{"compound": "Al", "space_group": "Fm-3m", "system": "free-standing 0.8 nm thick (100) film, 4 atomic layers", "method": "r²SCAN", "density of states at the Fermi level [states/(eV atom)]": 0.384}
{"compound": "aqueous-phase cathodic half-reaction [Mo(OH)₃(H₂O)₃]⁺ + H⁺ + e⁻ → [Mo(OH)₂(H₂O)₄]⁺", "method": "PBE0-D3(BJ)/SMD//B3LYP-D4 with no outer waters", "remark": "the same calculation in ωB97M-V/SMD missed its lab check; the method's mean absolute error on like measurements is 0.38 V", "E°_red (vs. SHE) [V]": -0.16}
{"compound": "RhCl(PF₃)₂* + Si* → Rh(PF₃)₂* + SiCl* on Rh(211)", "method": "harmonic transition-state theory on RPBE//rev-vdW-DF2", "remark": "a bond is so stretched that an adsorbate may be little more than its pieces; the barrier may be far too high, as the path may not begin at the reactant's lowest pose; only an estimate, as no saddle converged; further bonds break past the saddle", "log10 k_fwd (s⁻¹ per site, unit coverages) at 200 °C": 0.4, "log10 k_fwd (s⁻¹ per site, unit coverages) at 300 °C": 2.5, "log10 k_fwd (s⁻¹ per site, unit coverages) at 400 °C": 4.0}
{"compound": "interstitial H in amorphous In-Zn oxide (In:Zn = 1:2)", "system": "mean over samples", "method": "HSE06 + transition-state theory with r2SCAN prefactors", "remark": "a learned potential made the glass; the activation energy is too high, to judge by measurements", "log10 of the defect diffusion coefficient in cm²/s at 100 °C, with the Fermi level at the CBM and trapping at charge -1": -17.9, "log10 of the defect diffusion coefficient in cm²/s at 200 °C, with the Fermi level at the CBM and trapping at charge -1": -14.3, "log10 of the defect diffusion coefficient in cm²/s at 300 °C, with the Fermi level at the CBM and trapping at charge -1": -12.0, "log10 of the defect diffusion coefficient in cm²/s at 400 °C, with the Fermi level at the CBM and trapping at charge -1": -10.4}
{"compound": "β-Si3N4", "space_group": "P63/m", "system": "vacancy of N, on the N site with 3 Si neighbours at a mean 1.73 Å, net spin 0 μB at charge +3 and 1 μB at charge +2", "method": "DD-r2SCAN + one-dimensional multiphonon theory with HSE06 coupling", "remark": "one charge is never the lowest (negative U); the repulsion is overstated; such values missed their lab check badly, and real capture can be far faster", "direct non-radiative multiphonon capture cross-section for holes at room temperature, defect initially in charge state +2 [cm²]": 2.1e-24}
{"compound": "bare TiN(111), ending in Ti", "system": "surface N atom (bonded to 6 Ti; 1.1 Å below the surface's top heavy atom; one of 12 alike)", "method": "RPBE ΔSCF on r2SCAN+rVV10 geometries", "remark": "its lab check passed, but had no case like this", "N 1s core-level binding energy relative to EF (calibrated against one experimental peak) [eV]": 397.47, "ΔEB(N 1s) relative to the substrate line [eV]": 0.25}
{"compound": "decomposition of chemisorbed or physisorbed CH₃CCC(CH₃)O to surface-bound CH₃CCCCH₃ and O on Al/Ni-terminated NiAl(110)", "method": "rev-vdW-DF2", "remark": "not checked against measurements", "energy of reaction with all species adsorbed separately [eV]": -0.28}
{"compound": "amorphous InGaZnO4 of low density (5.53 g/cm³)", "system": "O atom (bonded to 2 Ga; 3.32 Å from the defect) at interstitial H (charge -1; as a hydroxyl; nearest metals Zn at 2.4 Å, Zn at 2.6 Å, In at 2.8 Å, Zn at 3.2 Å and In at 3.3 Å)", "method": "r²SCAN", "remark": "such values missed their lab check; a learned potential made the glass; metals trap two of the electrons, and in HSE06 such forms are almost never as stable as charge +1; the sign means little, as η is near 1", "oxygen-17 quadrupolar coupling C_Q [MHz]": 5.05, "asymmetry parameter of the nuclear quadrupole interaction": 0.90}
{"compound": "WF₆ on freestanding 1L-WS₂", "system": "coverage 0.72 per nm², intact", "method": "r2SCAN+rVV10 in VASP", "remark": "not checked against measurements", "ΔE_ads (negative means binding) [eV]": -0.29}
{"compound": "FeSi-type RuSi", "space_group": "P2₁3, No. 198", "system": "Te dopant on a Si site", "method": "r2SCAN with HSE06 band edges", "remark": "an unsure finite-size correction; spin-orbit coupling matters here, and is left out; a level near a band edge may be too shallow; may be too deep; a charge may not be stable; only probably shallow; this method missed its lab check", "(0/+) thermodynamic transition level above the valence band edge [eV]": 0.70, "(0/+) thermodynamic transition level below the conduction band edge [eV]": 0.05}
{"compound": "Fd-3m Ge_(1−x)In_x with x = 1.56% (6.8×10²⁰ substitutional In atoms per cm³)", "system": "periodic array of neutral dopants, at the undoped r2SCAN lattice, no spin-orbit coupling, conduction band edge taken at L", "method": "HSE06 on r2SCAN geometries", "remark": "not checked against measurements", "impurity scattering potential for holes (rms matrix element times cell volume) at q = 0.55 Å⁻¹ and 0.38 eV from the valence band edge [eV Å³]": 95}
{"compound": "a-SiN:H with 20 at.% H (Si₄₄N₆₂H₂₆ model)", "system": "reaction Si-N + HF → Si-F + H-N of one molecule with one Si-N bond, at one 1.78 Å bond picked for a low transition state, with the attacked Si bonded to 4 N, and the leaving N to 1 H and 2 Si at angles of 112° and 133° to the bond", "method": "r2SCAN on r2SCAN+rVV10 geometries", "remark": "the same calculation in r2SCAN+rVV10 missed its lab check on reaction energies; the glass is a bond-switching model; the attacked bond doesn't fully break", "product-state energy with the free molecule plus empty glass as the zero of energy (negative = more stable) [eV]": -0.56}
{"compound": "the aqueous conversion of [ZrF(H2O)7]³⁺ (square antiprismatic, singlet) to [ZrF(H2O)8]³⁺ (tricapped trigonal prismatic, singlet)", "system": "balanced by liquid water", "method": "ωB97M-V/SMD//B3LYP-D4 with 12 explicit outer waters and a learned potential's vibrations", "remark": "not checked against measurements; unsure by about 10 kJ/mol", "Gibbs energy change under standard-state conditions at 25 °C [kJ/mol]": 39.0}
{"compound": "gaseous NbMe2", "system": "name: dimethylniobium", "method": "ωB97M-V//ωB97X-D3(BJ)", "remark": "a ground state's spin is unsure", "Nb 4d weight in the excess-electron MO of the relaxed anion [%]": 94, "H 1s weight in the excess-electron MO of the relaxed anion [%]": 5, "rms radius of the added electron's orbital at the anion equilibrium geometry [Å]": 1.4}
{"compound": "clean Si(111)-2×2 with adatoms", "system": "band of the antisymmetric Sn-H stretch of SnH3 bonded to Si (2 modes per cell) at the reacting site after the step SnH4(g) → SnH3* + H* (at an adatom and the nearest rest atom (bare Si and bare Si)), 1.5 nm² cell", "method": "PBEsol", "remark": "the product may have lower forms", "mean length of the bonds involved in the stretch [Å]": 1.717}
{"compound": "Al(CH₃) adsorbate layer on the Al-terminated (110) surface of γ-TiAl", "system": "1.37 nm² cell", "method": "r2SCAN+rVV10//rev-vdW-DF2", "remark": "not checked against measurements; at best metastable in rev-vdW-DF2; the slab's lower magnetic state isn't used", "ΔEf per adsorbate at 10.2 nm^-2 vs. Al(s), CH₄(g), H₂(g), mean [eV]": 0.31, "ΔEf per adsorbate at 11.0 nm^-2 vs. Al(s), CH₄(g), H₂(g), mean [eV]": 0.47}
{"compound": "Li₅Ni₃N₃", "space_group": "P-62m, No. 189", "method": "r²SCAN", "unit cell dimension a [Å]": 6.475, "unit cell dimension c [Å]": 3.442}
{"compound": "melt-quenched TiN interlayer about 5 Å thick between bcc Mo(110) electrodes", "system": "the lowest in energy of 3 small samples, listed from the bottom up, close-packed rows parallel", "method": "r²SCAN", "remark": "a learned potential made the glass; the film has reacted with the leads", "average Bader charge of N atoms in the interlayer [e]": -1.71, "average Bader charge of Ti atoms in the interlayer [e]": 1.49}
{"compound": "the gas-phase dissociation IrO2Br⁺ → IrOBr⁺ + O", "method": "ωB97M-V//ωB97X-D3(BJ)", "remark": "not checked against measurements", "dissociation energy (T = 0 K) [eV]": 4.26}
{"compound": "monoclinic HfO₂", "system": "Li interstitial defect, net spin 0 μB at charge +1 and 1 μB at charge 0", "method": "DD-r2SCAN", "remark": "one charge is never the lowest (negative U); from an extrapolated curve; such barriers missed their lab check, and real ones can be far lower", "classical barrier for electron capture at charge state +1 (configuration-coordinate diagram) [eV]": 0.02, "Marcus electron-capture barrier, q = +1 [eV]": 0.03}
{"compound": "Al–F scission on Al/Rh-terminated RhAl(110) (*Al(CH₃CH(CH₂)CH₃)F → *Al(CH₃CH(CH₂)CH₃) + *F)", "method": "harmonic transition-state theory on RPBE//rev-vdW-DF2", "log10 of the forward rate coefficient in s⁻¹ at 200 °C": 6.3, "log10 of the forward rate coefficient in s⁻¹ at 300 °C": 7.5, "log10 of the forward rate coefficient in s⁻¹ at 400 °C": 8.3, "log10 kb (s⁻¹ per site, unit coverages) at 300 °C": 11.2}
{"compound": "freestanding Ga₂O₃ membrane with (001) faces and 6 cation layers, taken from the β polymorph (C2/m)", "system": "indexed on a 12.2 × 3.0 × 5.8 Å cell, 2×1 cell, with 4 H2O taken up on each face per 37 Å² cell", "method": "r2SCAN on r2SCAN+rVV10 geometries", "remark": "not checked against measurements", "energy relative to the bulk β (C2/m) phase and free H2O at 0 K [meV per cation]": -160.0}
{"compound": "AlSb", "system": "As dopant on an Al site", "method": "r2SCAN+rVV10 with HSE06 band edges", "remark": "a charge may not be stable", "q_max (stable charge states) [e]": 2}
{"compound": "an O vacancy near the interface of SiO2 on Si0.75Ge0.25(001) strained to Si", "system": "0.9 Å into the Si0.75Ge0.25 from interface 1, total charge 0, reaction: Si-Si + HF → Si-F + H-Si", "method": "r2SCAN+rVV10", "remark": "one path at one site in one model; the reactants have a lower arrangement; not checked against measurements", "forward reaction barrier [eV]": 0.76, "ΔE_rxn [eV]": -1.61}
{"compound": "La on Ru's site in a stack of amorphous HfO2 between Ru(0001) electrodes", "system": "1.0 Å from the electrode's outer plane at interface 1, at a site bonded to 1 Hf + 9 Ru, 10.5×10¹³ per cm²", "method": "LAK", "remark": "one site in one model; the defect moves or rebonds away from this site; only its sign was checked against measurements", "change in electron barrier height, ΔΦB,n (positive = higher EWF) [eV]": -0.05}
{"compound": "reaction MoH(EtCp)* → Mo(EtCp)* + H* on Mo(110)", "method": "rev-vdW-DF2", "remark": "this method puts whole depositions too far uphill", "energy of reaction with all species adsorbed separately [eV]": 0.06}
{"compound": "gas-phase ion-pair formation e⁻ + HfCp(NMe2)3 → Hf(NMe2)3⁺ + Cp⁻ + e⁻", "method": "B2GP-PLYP-D3(BJ)//ωB97X-D3(BJ)", "remark": "not checked against measurements", "thermodynamic threshold energy at 0 K [eV]": 7.85}
{"compound": "solid Rh(C5Me5)(cod)", "system": "molecular crystal, space group P21/c, 4 formula units per primitive cell, hypothetical packing copied from the Co analogue", "method": "PBE0-D4//rev-vdW-DF2", "remark": "the same calculation in rev-vdW-DF2 missed its lab check on differences between like compounds", "sublimation energy at 0 K without ZPE [kJ/mol]": 96.9, "enthalpy change on sublimation at 298 K [kJ/mol]": 91.8, "D4 dispersion contribution to the static sublimation energy [kJ/mol]": 111.6}
{"compound": "Rh₂Si", "space_group": "Pnma, No. 62", "system": "off-center N_Si", "method": "PBEsol + defect scattering theory", "remark": "not checked against measurements", "average residual resistivity per at.% over crystal directions, dilute limit [μΩ cm per at.%]": 50.9}
{"compound": "reaction Ru(cymene)(chd)(g) + 5/2 CH3OH(g) → Ru(s) + 8 C2H4(g) + 5/2 CO(g)", "system": "chd: 1,3-cyclohexadiene, cymene: p-cymene", "method": "CCSD(T) with measured sublimation enthalpies", "ΔrH(298 K) [eV]": 5.35}
{"compound": "a-SiO₂ with a surface OH coverage of 4.1 per nm²", "system": "bis(ethylcyclopentadienyl)ruthenium adsorbed on a full inhibitor layer of butyl(dimethylamino)dimethylsilane (bound by SiMe2(nBu)(NMe2) + H* → SiC6H15* + C2H7N; 2.1 per nm²), 1.45 nm² cell, gas at 10 Pa", "method": "transition-state theory on rev-vdW-DF2//r2SCAN+rVV10", "remark": "not checked against measurements; one patch of a glass that a learned potential made; the slab has a lower form; with estimated vibrations", "log10 θeq of the intact molecule at 250 °C, neglecting reactions": -8.6}
{"compound": "Fd-3m Ge_(1−x)C_x with x = 0.781% (3.4×10²⁰ substitutional C atoms per cm³)", "system": "periodic array of neutral dopants, at the undoped r2SCAN lattice, no spin-orbit coupling, conduction band edge taken at L", "method": "r²SCAN", "remark": "not checked against measurements", "ΔE_VBM (doped minus undoped, host cores aligned) [eV]": -0.010, "Bloch character retained by the valence band edge [%]": 98, "C character at the top of the valence band [%]": 0.6, "ΔEC on doping (host-core aligned) [eV]": -0.058, "Bloch spectral weight of the CB edge [%]": 92, "carbon character of the conduction band edge [%]": 0.9}